Simulation summary

Task: estimate the r2SCAN shifted to the HSE06 gap result for rhombohedral KNa2Ag3P2 (R-3m, #166).
Answer: RI (long-wavelength limit) 3.04, high-frequency dielectric constant ε∞ 9.25, refractive index n (λ = 589 nm) 3.61, Δn(λ → ∞) 0.390, birefringence value (Δn) at λ = 589 nm 0.553 and threshold energy for direct absorption of 1 per micrometer 1.25 eV

Q: What does r2SCAN give for monoclinic SrCu2GeS4 (C2, #5)?
A: The band gap pressure coefficient is -55.4 meV/GPa, the calculated slope of Eg versus the natural logarithm of volume is 2.30 eV, the calculated V(∂Eg^dir/∂V) is 2.30 eV and the bulk modulus (K) is 41.5 GPa.

Q: What does r2SCAN give for tetragonal Ca2Pd4SnGe3 (P-4m2, #115)?
A: The width of the hyperbolic region is 0.00 eV and the absorptive part ε2 of the interband dielectric function averaged from 800 to 2500 nm is 40.

Q: What does r2SCAN+rVV10 give for TiSb3S8 (R-3m)?
A: The shear modulus G is 22.6 GPa, the modulus of elasticity is 56.2 GPa, the Poisson's ratio ν is 0.24, the mass density is 4.05 g/cm³, the bulk modulus (K) is 27.8 GPa and the universal anisotropy index A^U is 4.4.

Task: estimate the r2SCAN+U result for tetragonal AgMnF4 (I4_1md, #109).
Answer: average QTAIM charge of Ag 0.86 e, average QTAIM charge of Mn 2.02 e and average QTAIM charge of F -0.72 e

Task: estimate the HSE06 result for monoclinic NaWBr6 (C2/c, #15).
Answer: calculated direct band gap 1.20 eV

Task: estimate the r2SCAN+SOC result for rhombohedral zinc zirconate (R-3c, #167).
Answer: hole-band spin splitting 0.00 meV, linear spin-splitting coefficient for holes 0.00 eV Å, SOC-induced conduction-band spin splitting 0.00 meV and SOC-induced spin-splitting parameter α (conduction band) 0.00 eV Å

Task: estimate the r2SCAN+U+rVV10 result for trigonal CsW3Cl9 (P-3, #147).
Answer: in-plane (ab) hole effective mass 4.9 m₀ and hole mass parallel to the c-axis 3.2 m₀

Q: What does HSE06 give for tetragonal BeAl2S4 (I-4, #82)?
A: The calculated direct band gap is 3.96 eV and the calculated electronic band gap Eg with SOC included is 3.93 eV.

Task: estimate the r2SCAN+rVV10 shifted to the HSE06 gap result for Tl3Y3NpS8 (R-3m).
Answer: RI (long-wavelength limit) 2.44, high-frequency dielectric constant ε∞ 5.94, refractive index n (λ = 589 nm) 2.60, Δn(λ → ∞) 0.003, birefringence value (Δn) at λ = 589 nm 0.015 and threshold energy for direct absorption of 1 per micrometer 2.43 eV

Task: estimate the r2SCAN+rVV10 result for orthorhombic K4BaV2S8 (Ibam, #72).
Answer: me* along a 3.2 m₀, electron mass parallel to the c-axis 3.2 m₀ and electron effective mass along the b axis 35 m₀

Task: estimate the r2SCAN+rVV10 result for monoclinic manganese bismuth selenide (C2/m, #12).
Answer: Mn-site μ_spin magnitude (incl. SOC) 4.37 μ_B